PBE gives Al$_2$PAs (space group R3m) (+0.75% biaxial strain in the (11-20) plane) a calculated E$_g$ of 1.4 eV.
HSE06@PBE gives Zr$_2$N$_2$O (space group I4/mmm) a calculated E$_g$ of 2.9 eV.
r2SCAN predicts that In$_5$GaN$_6$ (space group P3m1) (-1% uniaxial strain along [11-20]) has a calculated E$_g$ of 0.2 eV.
PBE0@PBE predicts that GeBi$_2$Sb$_2$S$_7$ (space group P3m1) has a calculated E$_g$ of 1.4 eV.